ωB97M-V/C-PCM//B3LYP-D4 run on attack of HF(aq) that breaks the Si–N bond of Si(OH)3-NHSi(NH2)3 (a cluster representing silicon nitride), 3 further explicit waters, etchant at 1 mol/L, associative path (remark: this method missed its lab check) finished: Gibbs energy of the reactant complex relative to the separated reactants (25 °C) = -12.7 kJ/mol, Gibbs energy of the first transition state relative to the separated reactants (Si-F forms, 25 °C) = 30.5 kJ/mol, Gibbs energy of the intermediate relative to the separated reactants (adduct, 25 °C) = -10.4 kJ/mol, Gibbs energy of the second transition state relative to the separated reactants (Si-N breaks, 25 °C) = -8.7 kJ/mol, Gibbs energy of the product complex relative to the separated reactants (25 °C) = -29.8 kJ/mol
DLPNO-CCSD(T)/CBS//B3LYP-D4 plus ωB97M-V/SMD solvation run on Si–C bond breaking by HF2⁻ ions in aqueous solution for SiF3–CH2OH, a cluster model of an unexposed or plasma-treated low-k dielectric film, 3 further explicit waters, etchant at 1 mol/L, associative path (remark: this method missed its lab check) finished: Gibbs energy of the reactant complex relative to the separated reactants (25 °C) = 30.3 kJ/mol, Gibbs energy of the first intermediate relative to the separated reactants (adduct, 25 °C) = -17.2 kJ/mol, Gibbs energy of the second transition state relative to the separated reactants (Si-F forms and H transfer, 25 °C) = 10.1 kJ/mol, Gibbs energy of the second intermediate relative to the separated reactants (adduct, 25 °C) = 2.2 kJ/mol, Gibbs energy of the third transition state relative to the separated reactants (Si-C breaks and H transfer, 25 °C) = 95.6 kJ/mol, Gibbs energy of the product complex relative to the separated reactants (25 °C) = -129.9 kJ/mol
ωB97M-V/C-PCM//B3LYP-D4 run on the aqueous cleavage of the Si-O bond of Si(OSiH3)(OH)2-OSiH3 (a cluster model of SiO2) by F⁻, 2 further explicit waters, etchant at 1 mol/L, associative path (remark: this method missed its lab check) finished: Gibbs energy of the reactant complex relative to the separated reactants (25 °C) = 1.6 kJ/mol, Gibbs energy of the first transition state relative to the separated reactants (Si-F forms, 25 °C) = 18.7 kJ/mol, Gibbs energy of the intermediate relative to the separated reactants (adduct, 25 °C) = 7.3 kJ/mol, Gibbs energy of the second transition state relative to the separated reactants (Si-O breaks, 25 °C) = 44.7 kJ/mol, Gibbs energy of the product complex relative to the separated reactants (25 °C) = 20.4 kJ/mol
ωB97M-V/SMD//B3LYP-D4 run on Si-Si bond cleavage in Si(OH)3-Si(SiH3)3 (a cluster model of silicon) by OH⁻ in aqueous solution, 3 further explicit waters, etchant at 1 mol/L, associative path (remark: this method missed its lab check) finished: Gibbs energy of the reactant complex relative to the separated reactants (25 °C) = -18.4 kJ/mol, Gibbs energy of the first transition state relative to the separated reactants (Si-O forms and H transfer, 25 °C) = 35.8 kJ/mol, Gibbs energy of the first intermediate relative to the separated reactants (adduct, 25 °C) = 2.9 kJ/mol, Gibbs energy of the second intermediate relative to the separated reactants (with the bond broken and a new group on the center, 25 °C) = -59.1 kJ/mol, Gibbs energy of the third transition state relative to the separated reactants (H transfer, 25 °C) = -33.9 kJ/mol, Gibbs energy of the product complex relative to the separated reactants (25 °C) = -104.2 kJ/mol